DFT results

Pd1 V5 (C2/m, #12), -2.25% biaxial strain in (001), no Poisson relaxation by optPBE-vdW → DOS within ~0.2 eV of EF 0.908 states/eV per atom
cubic PbVO3 (Pm-3m) by LDA (VWN) → DOS within ~0.2 eV of EF 0.370 states/eV per atom, spin polarization near EF 13.11 %, largest atomic spin magnetic moment 0.272 μB